GGA-PBE run on gallium scandium aluminum oxide Ga2ScAlO6 (space group P1, #1) (remark: doubtful: it includes the strain energy of another functional's geometry) finished: energy relative to the composition-weighted average of GaAlO3 and GaScO3 in their Cm forms = 3.891 meV atom⁻¹
WC run on gallium scandium aluminum oxide Ga4Sc3AlO12 (space group P1, #1) (remark: doubtful: it includes the strain energy of another functional's geometry) finished: energy relative to the composition-weighted average of GaAlO3 and GaScO3 in their Cm forms = -15.24 meV atom⁻¹